First-principles data

Calculations on a recoiling As atom in GaAs (space group F-43m) (bonded to 4 Ga, 144-atom cell at 0 K, kicked along [-0.08 -1 -0.75], 33° from pointing at a bonded neighbour, on a line that passes 0.6 Å from the As atom 4.0 Å ahead, one trajectory after a recoil of 24.8 eV) with r2SCAN molecular dynamics yield a number of surviving As vacancies of 1, a number of surviving Ga vacancies of 0.00, a number of displaced atoms remaining (interstitial, off-site or antisite) of 4, a number of same-species replacements of 0.00 and a distance between the initial and final positions of the primary knock-on atom (PKA) of 4.5 Å.